{"formula": "Nb3P4Ta", "sg": "P1", "xc": "SG4", "theoretical HOMO-LUMO gap [eV]": 0.000}